{"compound": "one V atom on suspended single-layer h-BN with a 21.8° tilt GB made of 5-7 rings, B-B bonded", "system": "landing site for approach from below", "method": "r2SCAN+rVV10", "remark": "this method missed its lab check", "out-of-plane position relative to the sheet center plane [Å]": -1.92}
{"compound": "one antimony atom on an unsupported 1H-phase MoS2 monolayer with one sulfur vacancy on the upper side", "system": "landing site for approach from below", "method": "r2SCAN+rVV10", "remark": "this method missed its lab check", "out-of-plane position relative to the sheet center plane [Å]": -3.98}
{"compound": "Ru adatom on a free-standing InSe monolayer containing a single top-layer Se vacancy", "system": "as adsorbed, incident from above", "method": "r2SCAN+rVV10", "remark": "this method missed its lab check", "out-of-plane position relative to the sheet center plane [Å]": 2.89}
{"compound": "one He atom on free-standing monolayer 1T-HfS2 with one S vacancy in the upper face", "system": "at the transition state for passing through", "method": "r2SCAN+rVV10", "height above the sheet's mid-plane [Å]": -1.05, "lateral distance from the defect center [Å]": 0.00, "Bader effective charge of He [e]": -0.09, "shortest guest–sheet He–S distance [Å]": 2.27, "shortest guest–sheet He–Hf distance [Å]": 2.56, "average in-plane displacement of the opening's nearest atoms away from the guest [Å]": 0.01}
{"compound": "one chromium atom on an unsupported 1H-phase NbS2 monolayer with one sulfur vacancy on the upper side", "system": "at the saddle point for penetration through the sheet", "method": "rev-vdW-DF2", "out-of-plane position relative to the sheet center plane [Å]": -0.55, "QB(Cr) [e]": 0.82, "m_Hirshfeld(Cr) [μ_B]": 0.85, "total magnetisation [μ_B]": 0.95, "distance of closest approach between Cr and S atoms [Å]": 2.19, "distance of closest approach between Cr and Nb atoms [Å]": 2.60}
{"compound": "one W atom adsorbed on a freestanding 1H-MoS2 monolayer bearing one upper-surface V_S, at 4% biaxial tension", "system": "as adsorbed, incident from above", "method": "r2SCAN+rVV10", "remark": "this method missed its lab check", "out-of-plane position relative to the sheet center plane [Å]": 1.03}
{"compound": "one magnesium atom on an unsupported 1H-phase MoTe2 monolayer with one tellurium vacancy on the upper side", "system": "as adsorbed, incident from above", "method": "r2SCAN+rVV10", "remark": "this method missed its lab check", "out-of-plane position relative to the sheet center plane [Å]": 1.90}
{"compound": "one calcium atom on an unsupported 1H-phase TaS2 monolayer with one sulfur vacancy on the upper side", "system": "landing site for approach from below", "method": "rev-vdW-DF2", "remark": "the same calculation in r2SCAN+rVV10 missed its lab check", "out-of-plane position relative to the sheet center plane [Å]": -3.00}
{"compound": "one Cr atom on free-standing monolayer 1H-WSe2 with one W vacancy", "system": "where it lands from below", "method": "r2SCAN+rVV10", "remark": "this method missed its lab check", "out-of-plane position relative to the sheet center plane [Å]": 0.00}
{"compound": "one tungsten atom on an unsupported 1H-phase NbS2 monolayer with one sulfur vacancy on the upper side", "system": "landing site for approach from below", "method": "rev-vdW-DF2", "remark": "the same calculation in r2SCAN+rVV10 missed its lab check", "out-of-plane position relative to the sheet center plane [Å]": -1.64}
{"compound": "one sodium atom on an unsupported 1T-phase PtSe2 monolayer with one selenium vacancy on the upper side", "system": "landing site for approach from below", "method": "r2SCAN+rVV10", "remark": "this method missed its lab check", "out-of-plane position relative to the sheet center plane [Å]": -3.14}
{"compound": "one sodium atom on an unsupported 1H-phase MoTe2 monolayer with one tellurium vacancy on the upper side", "system": "at the saddle point for penetration through the sheet", "method": "r2SCAN+rVV10", "out-of-plane position relative to the sheet center plane [Å]": -1.86, "QB(Na) [e]": 0.79, "m_Hirshfeld(Na) [μ_B]": 0.01, "total magnetisation [μ_B]": 1, "distance of closest approach between Na and Te atoms [Å]": 2.59, "distance of closest approach between Na and Mo atoms [Å]": 3.02}